Calculated properties

Formula; Space group; System; Functional; Remark; Result
Ga2O3; R-3c; corundum-type structure, in tension along [2-1-10], other stresses relaxed; r²SCAN; past the first instability in r2SCAN; "volume change (at 11.6% tensile strain) 5.8 %; volume change (at 12.1% tensile strain) 6.0 %; volume change (at 12.5% tensile strain) 6.3 %; volume change (at 13.1% tensile strain) 6.7 %; volume change (at 13.8% tensile strain) 7.1 %; volume change (at 15% tensile strain) 7.9 %"
cubic niobium nitride; Fm3̄m, No. 225; under a constant hydrostatic pressure of 8 GPa, in tension along [111], other stresses relaxed, stress and strain counted from the hydrostatic state; r²SCAN; in r2SCAN the structure is unstable, or nearly so, even before it's strained; "volume change (at 55% tensile strain) 25.9 %; volume change (at 57.5% tensile strain) 27.6 %; volume change (at 60% tensile strain) 29.0 %"
tetragonal niobium phosphide; I4₁md, No. 109; NbAs-type structure, in shear on (001) along [110], other stresses relaxed; r²SCAN; -; "volume change (at 21% shear strain) 1.2 %; volume change (at 24.5% shear strain) 1.5 %; volume change (at 28% shear strain) 1.5 %"
W; Im-3m; ordered alloy with Sc on 1 of 16 W sites, neutral W15Sc cell of symmetry Pm-3m, in tension along [100], other stresses relaxed; r²SCAN; -; "volume change (at 1% tensile strain) 0.4 %; volume change (at 2.5% tensile strain) 1.1 %; volume change (at 5% tensile strain) 2.3 %; volume change (at 7.5% tensile strain) 3.3 %; volume change (at 10% tensile strain) 4.1 %; volume change (at 12.5% tensile strain) 4.9 %"